{"formula": "the reaction COOH* → COH* + O* on Ir(211)", "xc": "rev-vdW-DF2", "dTS(O-C), breaking bond [Å]": 1.95, "magnitude of the TS imaginary frequency with the slab atoms held fixed [cm^-1]": 402, "total net Bader charge of the adsorbed species in the TS geometry [e]": -0.70, "ZPE correction to the forward barrier [eV]": -0.08}
{"formula": "decomposition of surface-bound HCOOH to surface-bound CHOH and O on Rh(111) with 9.9 coadsorbed CO per nm²", "case": "surface cell area 1.01 nm²", "xc": "rev-vdW-DF2", "remark": "the barrier may be too high, as the path starts above the reactants' lowest state", "dTS(O-C), breaking bond [Å]": 1.97, "magnitude of the TS imaginary frequency with the slab atoms held fixed [cm^-1]": 308, "total net Bader charge of the adsorbed species in the TS geometry [e]": -0.31, "ZPE correction to the forward barrier [eV]": -0.06}
{"formula": "HCOOH(ads) → CHOH(ads) + O(ads) on Mo(110) at an O precoverage of 6.2 nm⁻²", "case": "surface cell area 1.12 nm²", "xc": "rev-vdW-DF2", "remark": "the barrier may be too high, as the path starts above the reactants' lowest state", "dTS(O-C), breaking bond [Å]": 1.73, "magnitude of the TS imaginary frequency with the slab atoms held fixed [cm^-1]": 233, "total net Bader charge of the adsorbed species in the TS geometry [e]": -0.84, "ZPE correction to the forward barrier [eV]": -0.03}
{"formula": "elementary step HCOOH* → CHOH* + O* over Ru(0001) in the presence of 1.3 adsorbed PhEt molecules per nm²", "case": "1.59 nm² cell, PhEt: ethylbenzene", "xc": "rev-vdW-DF2", "dTS(O-C), breaking bond [Å]": 1.80, "magnitude of the TS imaginary frequency with the slab atoms held fixed [cm^-1]": 286, "total net Bader charge of the adsorbed species in the TS geometry [e]": -0.72, "ZPE correction to the forward barrier [eV]": -0.02}